Computed values

We ran r2SCAN (VASP, on a learned potential's structure) on O hopping along O-Si⁴⁺-O at a Si(001)/SiO2 interface, model B (around 16: Si-O-Si 143° and 152°) at +2.0% strain with charge +1 and found that its E_form vs. the atom in crystalline Si and a host of equal charge is 4.34 eV and its site energy difference (final site minus initial site) is 0.165 eV.
When B diffusion (q = +1) via O-Si⁴⁺-O around site 34 in thick, rough SiO2/Si(001) interface model C (Si-O-Si bond angles of 150° and 149°) is calculated with DFT-HSE06, the E_form vs. the atom in crystalline Si and a host of equal charge is 2.35 eV, the site energy difference (final site minus initial site) is -1.63 eV and the migration barrier height ΔE_m is 1.77 eV.